Computed values

PET-OMat-S (machine-learned potential) gives Cu2NiSn [Amm2] (-2% biaxial strain in the (001) plane) a ΔE vs. the undeformed cell of 5.915 meV atom⁻¹ and an average of the two in-plane principal stresses (tension taken as positive) of -3.363 GPa.

PET-MAD-S 1.6 (machine-learned potential) gives SnSi₃Ge₄ [#8] (+1.6% equibiaxial strain in (001), other strain components zero) a ΔE vs. the undeformed cell of 6.272 meV atom⁻¹ and an average of the two in-plane principal stresses (tension taken as positive) of 2.598 GPa.

LDA predicts that ZrSi [#194] ((0001) biaxial strain, ε = +1.6%) has a ΔE vs. the undeformed cell of 4.385 meV atom⁻¹ and an average of the two in-plane principal stresses (tension taken as positive) of 2.360 GPa.

CHGNet 0.3.0 (machine-learned potential) predicts that B4AlSbAs4 [Cm] (+4.5% shear strain between [010] and [001]) has a ΔE vs. the undeformed cell of 3.920 meV atom⁻¹ and a shear stress τ of 1.585 GPa.

WC gives Ga₆P₅As [#156] (shear strain of +4.5% between the [0001] and [1-100] directions) a ΔE vs. the undeformed cell of 5.149 meV atom⁻¹ and a shear stress τ of 1.744 GPa.

PBE predicts that NaYF₄ [#166] (uniaxial strain ε = +1% along [0001]) has a ΔE vs. the undeformed cell of 0.096 meV atom⁻¹ and an applied uniaxial stress (σ > 0 for tension) of 0.527 GPa.

PET-OMAD-S+D3(BJ) (machine-learned potential) predicts that Mg₂SnSiN₄ [#82] (uniaxial strain ε = +1.6% along [001]) has a ΔE vs. the undeformed cell of 0.676 meV atom⁻¹ and an applied uniaxial stress (σ > 0 for tension) of 1.224 GPa.

MACE-MPA-0 (machine-learned potential) predicts that In₇GaAs₈ [#6] ((001) biaxial strain, ε = -2.25%) has a ΔE vs. the undeformed cell of 10.04 meV atom⁻¹ and an average of the two in-plane principal stresses (tension taken as positive) of -2.538 GPa.

MACE-MPA-0 (machine-learned potential) gives FeCo₂Ni [#65] ((001) biaxial strain, ε = -1%) a ΔE vs. the undeformed cell of 2.308 meV atom⁻¹ and an average of the two in-plane principal stresses (tension taken as positive) of -3.361 GPa.

MACE-MPA-0 (machine-learned potential) gives WMo₄C₅ [#38] ((001) biaxial strain, ε = +1.6%) a ΔE vs. the undeformed cell of 12.05 meV atom⁻¹ and an average of the two in-plane principal stresses (tension taken as positive) of 11.58 GPa.

MACE-MPA-0 (machine-learned potential) gives Li₂TaNbO₆ [#148] ((0001) biaxial strain, ε = -2.4%) a ΔE vs. the undeformed cell of 10.35 meV atom⁻¹ and an average of the two in-plane principal stresses (tension taken as positive) of -6.431 GPa.

r2SCAN predicts that CdSiN₂ [#160] (+1% equibiaxial strain in (0001), other strain components zero) has a ΔE vs. the undeformed cell of 2.345 meV atom⁻¹ and an average of the two in-plane principal stresses (tension taken as positive) of 3.169 GPa.